a (02-21)-oriented Fr₃(TeO₃)I surface (P3, no. 143) was studied in r2SCAN meta-GGA, where its surface formation energy equals 0.1 J m-2.
CuAl₃Te₅ (P1, no. 1) was studied in BEEF-vdW, where its volume equals 31 Å³/atom.
Within r2SCAN+rVV10, CdTe (R-3, no. 148) is found to have a magnetic moment per atom of 0.0 μB per atom.
Within PBEsol+DMFT at 600 K with a fixed double counting, HfTiMnNiSi₂ (P2₁/m, no. 11) (double counting: fixed, bands: pbesol, kelvin: 600) is found to have a relative DMFT spectral weight of the magnetic ions at the poorer gap edge (taken as 0 for no gap or a gap set by a wide band) of 0.00 %.